DFT results

bare Mo(110) surface, surface Mo atom (bonded to 10 Mo, and to O of the adsorbate; 0.1 Å above the adsorbate-free surface's top heavy atom) beside the adsorbed product of the step CoCp(CO)2 → Co(C5H5)(CO)* + CO*, coverage 0.89 per nm²
functional: RPBE ΔSCF on r²SCAN+rVV10 geometries
remark: its lab check passed, but had no case like this; the product may have lower forms
Mo 3d5/2 core-level binding energy (CLBE, Fermi-level reference, aligned to one measured peak): 227.84 eV
XPS chemical shift of Mo 3d5/2 from the substrate component: -0.06 eV